Si_3≡C• defect near the interface of SiO₂ on the polar faces of 4H-SiC, 0.8 Å into the 4H-SiC from interface 2, the C face, (000-1), of 4H-SiC against SiO2, total charge 0, reaction: C• + H2 → C-H + H / LC-ωPBE (remark: one path at one site in one model; the same calculation in HSE06 missed its lab check) / forward activation energy 0.20 eV
dangling bond on an As atom back-bonded to two Ga atoms close to the As-terminated GaAs(001)/Al₂O₃ interface, 0.7 Å into the GaAs from interface 1, the upper As-terminated (001) face of GaAs against Al2O3, total charge 0, reaction: As-H → bare As + H in a nearby bond / HISS (remark: one path at one site in one model; the bonds that change differ from those named; not checked against measurements) / forward activation energy 1.84 eV / energy of the transition state relative to the final state 0.71 eV / reaction energy, ΔE 1.13 eV
O vacancy near the interface of HfO₂ on SiO₂ on Si(001), 0.3 Å into the Si from interface 1, the upper (001) face of Si against SiO2, total charge 0, reaction: Si-Si + H2 → Si-H + H-Si / DFT-r2SCAN (remark: one path at one site in one model; not checked against measurements) / forward activation energy 2.35 eV / energy of the transition state relative to the final state 1.47 eV / reaction energy, ΔE 0.88 eV
threefold-coordinated N with a dangling bond (bonded to three Ga) near Si₃N₄/GaN interfaces on polar GaN faces, 0.8 Å into the GaN from interface 2, the N face, (000-1), of GaN against Si3N4, total charge 0, reaction: N-H → bare N + H on a nearby anion / DFT-r2SCAN (remark: one path at one site in one model; not checked against measurements) / forward activation energy 0.73 eV / energy of the transition state relative to the final state 0.62 eV / reaction energy, ΔE 0.11 eV